HSE06 run on α-Ga2O3, O-site C (C_O), charge -1, 1 unpaired electron finished: on-site spring constant k_min of carbon in the most compliant direction = 10.0 eV/Å², on-site IFC of C (intermediate axis) = 21.5 eV/Å², on-site force constant of C along the stiffest direction = 27.4 eV/Å²